With r²SCAN, we obtain for an O atom (bonded to 2 In and 1 Ga; 2.56 Å from the defect) at an O vacancy holding two H (charge 0; as two H on metals; the missing O was bonded to 2 In and 2 Ga; nearest metals Ga at 1.8 Å, In at 2.1 Å, Ga at 2.4 Å, In at 2.5 Å and In at 3.6 Å) in amorphous phase of InGaZnO4 (270 K/ps quench) (remark: not checked against measurements; a learned potential made the glass; with the core hole its sign may differ) an initial-state O 1s core-level shift (CLS) from the mean O binding energy in the defect-free film of -0.53 eV and an initial-state O 1s core-level binding energy shift relative to the same atom in the defect-free structure of -0.17 eV.